Simulation summary

Compound; Symmetry; Functional; Remark; ΔH_mix relative to Cd4SSe3 (Pmm2) and Cd4STe3 (Pmm2) [meV atom⁻¹]
Cd4STeSe2; Pm; GGA-PBEsol; doubtful: it includes the strain energy of another functional's geometry; 7.099